Calculated properties

At the MACE-MPA-0 (machine-learned potential) level, Sr$_2$NbZrO$_6$ in P4/mmm, no. 123 shows a ΔE$_f$ of -3.11 eV atom⁻¹. According to DFT (PBEsol), ordered Sc$_{0.25}$Ga$_{0.25}$Al$_{0.5}$N in P3m1, no. 156 has a ΔE$_f$ of -1.29 eV atom⁻¹.